{"formula": "amorphous phase of ZrSiO4", "case": "reaction Zr-O + H2O → Zr-OH + H-O of one molecule with one Zr-O bond, arithmetic mean across 3 typical bonds", "xc": "r2SCAN+rVV10", "remark": "this method missed its lab check on reaction energies; a learned potential made the glass; the search is unsure in glasses with a metal; at some sites the attacked bond doesn't fully break; at some sites it includes a lasting rearrangement of the glass", "ΔE_rxn (vs. free molecule + empty glass, negative = favourable) [eV]": 0.52}
{"formula": "the reaction NiCp(NO)* → Ni(Cp)* + NO* on Al/Ni-terminated NiAl(110)", "xc": "r2SCAN+rVV10//rev-vdW-DF2", "remark": "this method puts whole depositions too far uphill", "energy change of the surface reaction, each species adsorbed on its own [eV]": 0.05}
{"formula": "elementary step SiH3Cl* + * → SiH3* + Cl* on W(110)", "xc": "RPBE//rev-vdW-DF2", "remark": "not checked against measurements", "energy change of the surface reaction, each species adsorbed on its own [eV]": -0.55}
{"formula": "surface reaction HI* + O* → OH* + I* on the Al/Ir-terminated IrAl(110) surface", "xc": "optB88-vdW//rev-vdW-DF2", "remark": "not checked against measurements", "energy change of the surface reaction, each species adsorbed on its own [eV]": -1.31}
{"formula": "(100)-(2×1) Si0.5Ge0.5 with one F on each dimer atom", "case": "etch step (*Ge)(*Si)SiF2 + F(g) → (*Si)SiF3 + *Ge• (F• breaking the Si-Ge back bond, from the Si side; once the site has reacted with 1 F2), one Si at the site starts with bonds of 1.59 and 1.59 Å to F, 2.34 Å to another Si and 2.38 Å to Ge, simulation cell of 1.22 nm²", "xc": "r2SCAN+rVV10", "remark": "not checked against measurements; its electronic state is in doubt; one random arrangement of the alloy", "reaction energy ΔEr from the isolated reactants to the product [eV]": -4.13}
{"formula": "cyclo[CH(SiCl3)CHCHCHCH]* → Cp(ads) + SiCl3* on the Si-terminated (111) surface of NiSi2", "xc": "r2SCAN+rVV10//rev-vdW-DF2", "remark": "not checked against measurements", "energy change of the surface reaction, each species adsorbed on its own [eV]": -0.07}
{"formula": "CH2NH* → CH2N* + H* step on ruthenium/silicon-terminated CsCl-type RuSi(110)", "xc": "rev-vdW-DF2", "remark": "not checked against measurements", "energy change of the surface reaction, each species adsorbed on its own [eV]": -0.34}
{"formula": "chlorine loss from adsorbed SiCl2 (SiCl2* → SiCl* + Cl*) on the Si/Ti-terminated C54-TiSi2(131) slab with bulk axes a < b < c", "xc": "optB88-vdW//rev-vdW-DF2", "remark": "not checked against measurements", "energy change of the surface reaction, each species adsorbed on its own [eV]": -0.27}